Computed values

CoIn6Sn2 in P-62m; r²SCAN; theoretical band gap with spin-orbit coupling: 0.00 eV
Nb3WMo in C2/m; r²SCAN; theoretical band gap with spin-orbit coupling: 0.00 eV
SrYbAsI in R3m; r2SCAN+rVV10; theoretical band gap with spin-orbit coupling: 0.00 eV
Pt2SnSe3 in P-3m1; r²SCAN; theoretical band gap with spin-orbit coupling: 0.00 eV
Rh2SnSb in P21/m; r²SCAN; theoretical band gap with spin-orbit coupling: 0.00 eV
Y3In3TiSe8 in R-3m; HSE06; theoretical band gap with spin-orbit coupling: 0.00 eV
Ca5Pd2Au in I4/mcm; r²SCAN; theoretical band gap with spin-orbit coupling: 0.00 eV
TaNb2B6 in P6/mmm; r²SCAN; theoretical band gap with spin-orbit coupling: 0.00 eV